Mo3WReS9Te (Cm) by r²SCAN (remark: doubtful: it includes the strain energy of another functional's geometry) → Mo$_{4}$ReS$_{9}$Te–W$_{4}$ReS$_{9}$Te mixing energy (Cm endmembers as reference) -4.100 meV atom⁻¹
monoclinic MoReS$_{9}$TeW$_{3}$ (Cm) by HSEsol (remark: doubtful: it includes the strain energy of another functional's geometry) → Mo$_{4}$ReS$_{9}$Te–W$_{4}$ReS$_{9}$Te mixing energy (Cm endmembers as reference) 1.499 meV atom⁻¹